First-principles data

According to r2SCAN+rVV10, Y5Zr3N8 (space group R-3m) has an interfacial adhesion work W_adh with Cu(001) at the r²SCAN+rVV10 level of 2.01 J m⁻².
According to r2SCAN+rVV10, TiTa3C4 (space group Pm-3m) (partner: Cu(001)) has an interfacial adhesion work W_adh with Cu(001) at the r²SCAN+rVV10 level of 2.43 J m⁻².